Calculated properties

Q: What does r²SCAN give for an atomically thin sheet of In$_{2}$Ga$_{2}$SSe$_{3}$ [Pm] (2L) (remark: doubtful)?
A: The EA is 4.4 eV.

Task: estimate the HSE06 result for a substitutional scandium impurity at the barium site (Sc$_{\mathrm{Ba}}$) in tetragonal BaO$_{2}$ [I4/mmm] (with 5% scandium).
Answer: calculated maximum gap around the Fermi energy 2.867 eV, calculated occupied-unoccupied gap 2.867 eV, total spin moment per cell 1 μ_B and largest atomic spin magnetic moment 0.703 μ_B

Task: estimate the r²SCAN result for the (10-11) surface of Mg4Pt2Ag [R-3m] (11.5 Å film).
Answer: specific surface energy 1.3 J/m^2

Q: What does r²SCAN give for BaSrRu$_{2}$Ir$_{2}$O$_{12}$ [C2] (remark: doubtful)?
A: The largest atomic spin magnetic moment is 1.599 μ_B and the E$_{mix}$ (ref. SrRuIrO$_{6}$ and BaRuIrO$_{6}$, both P312) is -7.894 meV atom⁻¹.

Task: estimate the MS1 result for a neutral vacancy on the gallium sublattice (V$_{\mathrm{Ga}}$) (site 1 of 2) in In$_{4}$Ga$_{2}$AlP$_{7}$ (indium gallium aluminum phosphide) [Cm] (calculated in a cell of 42 atoms).
Answer: calculated maximum gap around the Fermi energy 1.574 eV and calculated occupied-unoccupied gap 0.000 eV

Q: What does HSEsol give for the (010) surface of NaAlSe2 [C2/c] (13.2 Å film)?
A: The EA is 2.9 eV.

Q: What does HSE06 give for Ge substituting for P (4-fold site) in CsCd4P3 [P4/mmm] (1 in 12) (remark: doubtful)?
A: The total spin moment per cell is 1 μ_B.

Task: estimate the r²SCAN result for K substituting for Ba in Ba2HfTaO6 [Fm-3m] (1 in 8).
Answer: lattice constant a 8.247 Å, average bond length at the dopant site (12 nearest neighbors) 2.945 Å and change in average atomic volume -0.702 %

Task: estimate the PET-OMat-S (machine-learned potential) result for Ca$_{3}$FeO$_{4}$ (calcium iron oxide) [Pm-3m].
Answer: G$_{Hill}$ 63.60 GPa, VRH Young's modulus 159.6 GPa, highest Γ-point phonon frequency of the simulation cell 389.8 cm-1, VRH Poisson's ratio 0.255, polycrystalline P-wave velocity 7.182 km s⁻¹ and v$_{t}$ (polycrystal) 4.120 km s⁻¹

Task: estimate the r²SCAN result for TiNbNi2 [Imma].
Answer: D(E) averaged from about 0.4 eV below to about 0.4 eV above E$_{F}$ 0.716 states/eV per atom and E$_{mix}$ (ref. TiNi and NbNi, both P4/nmm) -40.83 meV atom⁻¹

Q: What does PBEsol give for the (1 1 0) facet of Sc$_{4}$RuAg$_{3}$ intermetallic [P4/mmm] (d$_{slab}$ = 4.6 Å)?
A: The E$_{vac}$ − E$_{F}$ is 3.6 eV.

Task: estimate the r²SCAN result for a neutral vacancy on the hafnium sublattice (V$_{\mathrm{Hf}}$) (site 2 of 2) in CaHf$_{3}$Pd$_{12}$ intermetallic [P4/mmm] (32-atom cell, μ$_{i}$ = μ$_{i}$(pure element)).
Answer: E$_{form}$ 5.2 eV